Calculated properties

Crystal; Symmetry; Theory; Magnetic moment per atom [Bohr magnetons per atom]
WMnRuGa; F-43m; r2SCAN; 0.00
NaAg2HfF8; P2/m; r2SCAN+rVV10; 0.00
TiPdIn; P63/mmc; r2SCAN; 0.00
TaMnGaC; P-3m1; r2SCAN; 0.60
Ni3Mo2O8(SeO3); P-1; r2SCAN+U; 0.35
Ti3Te2Se2; C2/m; r2SCAN; 0.07
VFeRhZn; F-43m; r2SCAN; 0.00
SrBiMnSbO6; Pc; r2SCAN+U; 0.00
Cu2NpIrO8; Cmmm; r2SCAN+U; 0.00
KEuSiSe4; P21/m; r2SCAN+rVV10; 0.00
TaNi15Zn4; P4/mmm; r2SCAN; 0.26
Cr4VTe8; P-3m1; r2SCAN+rVV10; 1.04
La2NiRh4As3; P-4m2; r2SCAN; 0.08
Ba2CuO2F2; I4/mmm; r2SCAN+U; 0.00
V2Cr2Al; C2/m; r2SCAN; 0.00
reppiaite (Mn5V2O8(OH)4); -; r2SCAN+U; 0.00